First-principles data

LAK on r²SCAN geometries gives the 24 Ga atoms in InGaZnO4 (amorphous, quench rate = 270 K/ps) (defect-free, melt-quenched sample 1) (remark: such values missed their lab check; a learned potential made the glass) an all-site mean magnitude of C_Q (eQV_zz/h) for ⁷¹Ga of 16.6 MHz, an average absolute nuclear quadrupole coupling constant (C_Q) of ⁷¹Ga for the 18 sites with 4-fold oxygen coordination of 18.3 MHz and an average absolute nuclear quadrupole coupling constant (C_Q) of ⁷¹Ga for the 5 sites with 5-fold oxygen coordination of 12.6 MHz.